DFT results

- interstitial carbon at the coincidence boundary between CoAl(110) and the Si-terminated (111) surface of 3C-SiC, one impurity atom per 0.90 nm², near-coincidence match of 8:11 surface cells, in-plane rotation 12.4°, misfit accommodated by straining SiC 3.1% and -3.3%: DFT (PBEsol) (remark: not checked against measurements; an idealized interface, with no sites tried inside the SiC; the host has moments that may be an artifact; the interface was relaxed in a higher electronic state) energy of the solute at its most stable segregation site minus that at an interstitial site in bulk CoAl -2.29 eV